Computed values

amorphous TiO₂ with 4.1 OH/nm², reaction O-[C5H13O2Si]* + HfCl4 → O-HfCl3* + [C5H13O2Si]Cl* at a full inhibitor layer of trimethoxy(propyl)silane (bound by Si(nPr)(OMe)3 + H* → SiC5H13O2* + CH4O; 2.0 per nm²), 1.46 nm² cell by ωB97M-V//r²SCAN+rVV10 (remark: not checked against measurements; one patch of a glass that a learned potential made) => ΔE_rxn (separated reactants → adsorbed products) -0.67 eV
SiH₄ + Cl → SiH₃ + HCl reaction with all species adsorbed on Co/Si-terminated CoSi(100) by RPBE//rev-vdW-DF2 (remark: not checked against measurements) => ΔrE for separately adsorbed species 0.63 eV
the reaction Ni(acac)* → Ni(CH3C(O)CHC(CH2)O)* + H* on Ni/Si-terminated NiSi(010) (axes b < a < c), acac: acetylacetonate by rev-vdW-DF2 (remark: this method puts whole depositions too far uphill) => ΔrE for separately adsorbed species -0.44 eV
surface reaction RuOF_ads → RuO_ads + F_ads on Ru(0001) with 7.9 × 10¹⁴ cm⁻² of preadsorbed O, 1.02 nm² cell by RPBE//rev-vdW-DF2 (remark: this method puts whole depositions too far uphill) => ΔrE for separately adsorbed species 0.84 eV
amorphous Al2O3 with 7.2 OH per nm², reaction [C3H4F3S]* + MoCl5 → Cl* + [C3H4F3S]MoCl4 at a full inhibitor layer of CF3C2H4SH (bound by CF3C2H4SH + OH* → C3H4SF3* + H2O; 2.7 per nm²), less one molecule per cell,, 1.11 nm² cell by r²SCAN+rVV10 (remark: not checked against measurements; one patch of a glass that a learned potential made; the slab has a lower form) => reaction energy between isolated reactants and isolated products -0.60 eV
decomposition of surface-bound CH₃N(CH₃)CHCN(CH₃)CH₃ to surface-bound CH₃N(CH₂)CHCN(CH₃)CH₃ and hydrogen adatom on Co(0001) by r²SCAN+rVV10//rev-vdW-DF2 (remark: not checked against measurements) => ΔrE for separately adsorbed species -0.11 eV
the reaction Ir(acac)2* + H* → Ir(acac)* + Hacac* on Ir(211), Hacac: acetylacetone (enol), acac: acetylacetonate by r²SCAN+rVV10//rev-vdW-DF2 (remark: this method puts whole depositions too far uphill) => ΔrE for separately adsorbed species 0.22 eV
otherwise bare Si(001)-2×1 with one Sn atom in the nearest like top site that isn't bonded to the site, reaction H* + H* → H2(g) (recombinative desorption) at neighbouring atoms of two dimers in one row (Si-H and Si-H), 2.36 nm² cell by RPBE//r²SCAN+rVV10 (remark: not checked against measurements; a bare dimer is flat rather than buckled in some state) => reaction energy including product desorption 1.31 eV, ΔEr to the adsorbed product state, prior to desorption 1.91 eV
dissociation of adsorbed CH₃CCCCH₃ into adsorbed CH₃CCCCH₂ and H on the Co/Si-terminated CoSi₂(110) surface by r²SCAN+rVV10//rev-vdW-DF2 (remark: not checked against measurements) => ΔrE for separately adsorbed species -0.12 eV
Ta(NH)F₃* → TaNF₃* + H* on the N-terminated ε-TaN(10-11) surface by rev-vdW-DF2 (remark: this method puts whole depositions too far uphill) => ΔrE for separately adsorbed species -0.79 eV
the reaction SiCl4* → SiCl3* + Cl* on Si-terminated NbSi2(10-12) by optB88-vdW//rev-vdW-DF2 (remark: not checked against measurements) => ΔrE for separately adsorbed species -1.06 eV
reaction Al(iPr-amd)I2* → Al(iPr-amd)I* + I* on Al/Co-terminated CoAl(110), iPr-amd: N,N'-diisopropylacetamidinate by r²SCAN+rVV10//rev-vdW-DF2 (remark: this method puts whole depositions too far uphill; an adsorbate has partly split; a bond is so stretched that an adsorbate may be little more than its pieces; the slab's lower magnetic state isn't used) => ΔrE for separately adsorbed species -0.39 eV